PW6B95-D3(BJ)//ωB97X-D3(BJ) gives the metathesis reaction CuI + Zn(C₂H₅)₂ → Cu(C₂H₅) + Zn(C₂H₅)I in the gas phase (remark: not checked against measurements) a reaction enthalpy at 298 K of 1.9 kJ/mol.

PW6B95-D3(BJ)//ωB97X-D3(BJ) gives the metathesis reaction WF₆ + BCl₃ → WClF₅ + BCl₂F in the gas phase (remark: not checked against measurements) a reaction enthalpy at 298 K of -26.7 kJ/mol.

PBE0-D3(BJ) predicts that the gas-phase reaction As(OiPr)3 → AsH(OiPr)2 + Me2CO (remark: not checked against measurements) has a reaction enthalpy at 298 K of 95.4 kJ/mol and a reaction entropy at 298 K and 1 bar of 191 J/(mol K).

r²SCAN-D4//ωB97X-D3(BJ) predicts that the gas-phase abstraction Pt(CH3)2(cod) + OH → Pt(cyclo[CH2CH2CHCHCH2CHCHCH])(CH3)2 + H2O (cod: 1,5-cyclooctadiene) (remark: the same calculation in ωB97M-V missed its lab check on transition metals' reaction enthalpies) has a reaction enthalpy at 298 K of -127.7 kJ/mol.

CCSD(T)//PBE0-D3(BJ) predicts that the gas-phase reaction Al(CH3)BrCl → Al(CH3)Cl + Br (remark: not checked against measurements) has a reaction enthalpy at 298 K of 428.1 kJ/mol.

PBE0-D3(BJ)//ωB97X-D3(BJ) gives the gas-phase abstraction reaction of MoF₆ with SiCl₃ to give MoF₅ and SiCl₃F (remark: the same calculation in ωB97M-V missed its lab check on transition metals' reaction enthalpies) a reaction enthalpy at 298 K of -265.4 kJ/mol.

CCSD(T)//ωB97X-D3(BJ) predicts that the metathesis reaction ZrCl₄ + AlH(CH₃)₂ → ZrHCl₃ + Al(CH₃)₂Cl in the gas phase (remark: not checked against measurements) has a reaction enthalpy at 298 K of 28.9 kJ/mol.

r²SCAN-D4//ωB97X-D3(BJ) gives the metathesis reaction SiHCl₃ + AlH₃ → SiH₂Cl₂ + AlH₂Cl in the gas phase (remark: not checked against measurements) a reaction enthalpy at 298 K of -70.8 kJ/mol.

PW6B95-D3(BJ)//ωB97X-D3(BJ) gives the protonolysis reaction SiH₂Cl₂(g) + HI(g) → SiHCl₂I(g) + H₂(g) a reaction enthalpy at 298 K of -65.6 kJ/mol.

PW6B95-D3(BJ)//ωB97X-D3(BJ) gives the gas-phase ligand exchange Ir(acac)(CO)2 + Al(CH3)3 → Ir(CH3)(CO)2 + Al(acac)(CH3)2 (acac: acetylacetonate) (remark: not checked against measurements) a reaction enthalpy at 298 K of -29.2 kJ/mol.

RPBE//PBE0-D3(BJ) predicts that the gas-phase reaction AlH(CH3)I → AlH(CH3) + I (remark: not checked against measurements) has a reaction enthalpy at 298 K of 320.8 kJ/mol.

PBE0-D3(BJ)//ωB97X-D3(BJ) predicts that the metathesis reaction MoCl₅ + SiH₂I₂ → MoCl₄I + SiH₂ClI in the gas phase (remark: not checked against measurements) has a reaction enthalpy at 298 K of -24.0 kJ/mol.

ωB97M(2)//PBE0-D3(BJ) gives the gas-phase reaction BiH2(NEtMe) → BiH + HNEtMe (remark: not checked against measurements; spin-orbit coupling is treated only roughly) a reaction enthalpy at 298 K of -18.0 kJ/mol.

RPBE//PBE0-D3(BJ) gives the gas-phase reaction MoH2(EtCp)2 → MoH(EtCp)2 + H (remark: not checked against measurements) a reaction enthalpy at 298 K of 258.1 kJ/mol.

PW6B95-D3(BJ)//ωB97X-D3(BJ) predicts that the gas-phase reaction Si(CH3)3(N(CH3)2) + cyclo[NHSiH2NHSiH2] → Si(CH3)3(cyclo[NSiH2NHSiH2]) + HN(CH3)2 (second reactant: a molecular model of a silazane ring of two Si; surface modeled: silicon nitride) (remark: not checked against measurements; a structure keeps a stray imaginary mode) has a reaction enthalpy at 298 K of -29.8 kJ/mol.

PBE0-D3(BJ)//ωB97X-D3(BJ) predicts that the gas-phase reaction WF6 + Si(OH)2(OSiH3)2 → W(OSi(OH)(OSiH3)2)F5 + HF (second reactant: a molecular model of a geminal silanol; surface modeled: silica) (remark: not checked against measurements) has a reaction enthalpy at 298 K of -16.6 kJ/mol.

PBE0-D3(BJ) gives the gas-phase reaction Hf(vinyl)4 → HfH(vinyl)3 + C2H2 (remark: not checked against measurements) a reaction enthalpy at 298 K of 197.6 kJ/mol and a reaction entropy at 298 K and 1 bar of 124 J/(mol K).

ωB97M(2)//PBE0-D3(BJ) predicts that the gas-phase reaction Zr(NHMe)(NMe2)3 → ZrH(NMe2)3 + HN=CH2 (remark: not checked against measurements) has a reaction enthalpy at 298 K of 194.7 kJ/mol.

ωB97M-V//ωB97X-D3(BJ) gives gas-phase protolytic ligand exchange between TiCl₄ and (CH₃)₂NNH₂ forming Ti(CH₃N(CH₃)NH)Cl₃ and HCl (remark: this method missed its lab check on transition metals' reaction enthalpies) a reaction enthalpy at 298 K of -13.9 kJ/mol, a Gibbs energy of reaction at 100 °C and 1 bar of -6.9 kJ/mol, a Gibbs energy of reaction at 200 °C and 1 bar of -4.9 kJ/mol, a Gibbs energy of reaction at 300 °C and 1 bar of -3.1 kJ/mol and a Gibbs energy of reaction at 400 °C and 1 bar of -1.5 kJ/mol.

r²SCAN-D4//PBE0-D3(BJ) gives the gas-phase reaction Mo(Me-amd)3 + NH3 → Mo(NH2)(Me-amd)2 + HMe-amd (Me-amd: N,N'-dimethylacetamidinato) (remark: not checked against measurements; a ground state's spin is unsure) a reaction enthalpy at 298 K of 99.5 kJ/mol.

RPBE//PBE0-D3(BJ) gives the gas-phase reaction Ir(acac)(cod) → Ir(acac) + cod (acac: acetylacetonate, cod: 1,5-cyclooctadiene) (remark: not checked against measurements) a reaction enthalpy at 298 K of 393.8 kJ/mol.

rev-vdW-DF2//PBE0-D3(BJ) gives the gas-phase reaction Cu(hfac)(vtms) → Cu(hfac) + vtms (hfac: hexafluoroacetylacetonate, vtms: vinyltrimethylsilane, SiC5H12) (remark: not checked against measurements) a reaction enthalpy at 298 K of 189.6 kJ/mol.

PBE0-D3(BJ)//ωB97X-D3(BJ) gives the gas-phase silylation Ir(CH2CHCHCH2)Cp + SiH4 → Ir(CH2CHCHCH2)(SiH3) + CpH (remark: not checked against measurements) a reaction enthalpy at 298 K of 197.0 kJ/mol.

rev-vdW-DF2//PBE0-D3(BJ) gives the gas-phase reaction CH3N(CH3)CH2CH2NCH2 → CH3N(CH3)CH2CH2 + CH2N (remark: not checked against measurements) a reaction enthalpy at 298 K of 300.6 kJ/mol.

r²SCAN-D4//PBE0-D3(BJ) predicts that the gas-phase reaction V(OiPr)4 → VH(OiPr)3 + Me2CO (remark: not checked against measurements) has a reaction enthalpy at 298 K of 196.2 kJ/mol.

CCSD(T)//PBE0-D3(BJ) gives the gas-phase reaction Cd(NEt2)2 → Cd(NHEt)(NEt2) + C2H4 (remark: not checked against measurements) a reaction enthalpy at 298 K of 80.4 kJ/mol.

CCSD(T)//ωB97X-D3(BJ) gives the gas-phase abstraction TiCpCl3 + SiH3 → TiCpCl2 + SiH3Cl (remark: the same calculation in ωB97M-V missed its lab check on transition metals' reaction enthalpies) a reaction enthalpy at 298 K of -99.2 kJ/mol.

PW6B95-D3(BJ)//ωB97X-D3(BJ) gives the gas-phase reaction MoOCl4 + SiH3OH → Mo(OSiH3)(OH)Cl4 (second reactant: a molecular model of a lone silanol, in its smallest model; surface modeled: silica) (remark: not checked against measurements) a reaction enthalpy at 298 K of 22.6 kJ/mol.

CCSD(T)//ωB97X-D3(BJ) predicts that the gas-phase abstraction reaction of MoO₂Cl₂ with SiH₃ to give MoO₂Cl and SiH₃Cl (remark: the same calculation in ωB97M-V missed its lab check on transition metals' reaction enthalpies) has a reaction enthalpy at 298 K of -44.1 kJ/mol.

r²SCAN-D4//PBE0-D3(BJ) predicts that the gas-phase reaction HfEt4 → HfHEt3 + C2H4 (remark: not checked against measurements) has a reaction enthalpy at 298 K of 132.8 kJ/mol.

r²SCAN+rVV10//PBE0-D3(BJ) predicts that the gas-phase reaction Al(CH3O)I2 → AlHI2 + HCHO (remark: not checked against measurements) has a reaction enthalpy at 298 K of 226.1 kJ/mol.

optB88-vdW//PBE0-D3(BJ) gives the gas-phase reaction cyclo[C(CH(CH3)2)CH2CH2C(CH3)CHCH] → cyclo[C(CH(CH3)2)CHCH2C(CH3)CHCH] + H (remark: not checked against measurements) a reaction enthalpy at 298 K of 301.7 kJ/mol.